Calculated properties

Calculations on MgMn2Ga (space group I4/mmm) with r2SCAN yield an elastic shear modulus of 41 GPa and an elastic modulus of 104 GPa.